First-principles data

## carbon (Fd-3m), N at a substitutional site adjacent to Si at a substitutional site (N_C–Si_C), charge 0, spin 1/2, about Cs symmetry, nucleus: C with 4 C at 1.53 to 1.54 Å, 3.72 Å from the atom with the most spin, mean of 2 alike
HSE06 results
smallest-magnitude principal component of the carbon-13 HFC tensor: 11.4 MHz
¹³C hyperfine tensor eigenvalue with the second-largest absolute value: 11.6 MHz
A(¹³C) principal value (largest in magnitude): 15.2 MHz
part of the ¹³C hyperfine constant a_iso due to core-electron spin polarization: -0.77 MHz

## 4H-carborundum (P63mc), Be replacing Si adjacent to S replacing C (Be_Si–S_C), 4H polytype, charge +1, spin 1/2, on the hexagonal site of Si and the quasi-cubic site of C, about C1 symmetry, nucleus: C with 4 Si at 1.88 to 1.89 Å, 2.98 Å from the atom with the most spin
HSE06 results
smallest-magnitude principal component of the carbon-13 HFC tensor: 2.50 MHz
¹³C hyperfine tensor eigenvalue with the second-largest absolute value: 2.75 MHz
A(¹³C) principal value (largest in magnitude): 19.4 MHz
part of the ¹³C hyperfine constant a_iso due to core-electron spin polarization: -6.14 MHz